compound, case, method, remark, result
amorphous Ga-Zn-O with Ga:Zn = 5:1, "Zn atom (bonded to 4 O; to 5 O without the defect; 3.73 Å from the defect) at interstitial H (charge +1; as a hydroxyl; nearest metals Ga at 2.5 Å, Ga at 2.5 Å, Ga at 2.8 Å, Zn at 3.1 Å and Zn at 3.3 Å)", LAK on r2SCAN geometries, such values missed their lab check; a learned potential made the glass, quadrupole coupling C_Q of ⁶⁷Zn 22.4 MHz
amorphous phase of In-Ga-Zn-O with 2:1:3 cation stoichiometry, "Zn atom (bonded to 4 O; 3.93 Å from the defect) at two interstitial H from a split H2 (charge 0; as one H on metal and a hydroxyl; the metals nearest to either H are Zn at 1.7 Å, Zn at 1.8 Å, Zn at 2.2 Å, In at 2.6 Å and In at 2.8 Å)", r2SCAN, such values missed their lab check; a learned potential made the glass, quadrupole coupling C_Q of ⁶⁷Zn 23.2 MHz; field-gradient asymmetry η 0.73
amorphous In-Zn-O with In:Zn = 2:1, "Zn atom (bonded to 4 O; 3.97 Å from the defect) at interstitial H (charge +1; as a hydroxyl; nearest metals Zn at 2.5 Å, In at 2.6 Å, In at 2.6 Å, Zn at 2.7 Å and In at 2.8 Å)", HSE06 on r2SCAN geometries, such values missed their lab check; a learned potential made the glass, quadrupole coupling C_Q of ⁶⁷Zn 18.8 MHz
amorphous In-Zn-O with In:Zn = 1:5, "Zn atom (bonded to 4 O; to 5 O without the defect; 3.11 Å from the defect) at interstitial H (charge +1; as a hydroxyl; nearest metals Zn at 2.4 Å, Zn at 2.4 Å, Zn at 2.6 Å, Zn at 2.6 Å and In at 2.7 Å)", r2SCAN, such values missed their lab check; a learned potential made the glass, quadrupole coupling C_Q of ⁶⁷Zn -19.5 MHz; field-gradient asymmetry η 0.69